Calculated properties

We ran optB88-vdW on Sc3Rh2PdGa3(10-10) surface (P-62m, no. 189) (18.6 Å slab) (remark: doubtful: it includes the strain energy of another functional's geometry) and found that its surface energy per unit area is 1.75 J m-2.

When Ga3AlP3As(0 1 0) surface (Pmm2, no. 25) (9.7 Å slab) is calculated with PET-OMat-S+D3(BJ) (machine-learned potential), the surface energy per unit area is 1.00 J m-2.

When cubic NaO3Cl(0 0 1) surface (9.9 Å slab) is calculated with DFT (PBEsol), the surface energy per unit area is 0.14 J m-2.

We ran SevenNet-0 (machine-learned potential) on NaAuC2(1 1 0) surface (P4/mmm, no. 123) (7.9 Å slab) and found that its surface energy per unit area is 0.14 J m-2.

When Ta2CN(1 1 0) surface (Cmc21, no. 36) (12.4 Å slab) is calculated with DFT (PBEsol), the surface energy per unit area is 3.08 J m-2.

We ran HSE06 hybrid DFT on W5Mo(1 1 0) surface (C2/m, no. 12) (9.0 Å slab) (remark: doubtful: it includes the strain energy of another functional's geometry) and found that its surface energy per unit area is 4.20 J m-2.

We ran r2SCAN meta-GGA on LaLuO3(11-20) surface (P63/mmc, no. 194) (5.7 Å slab) and found that its surface energy per unit area is 1.23 J m-2.

We ran r2SCAN meta-GGA on Mn2ZnC(10-10) surface (P63/mmc, no. 194) (12.2 Å slab) and found that its surface energy per unit area is 2.06 J m-2.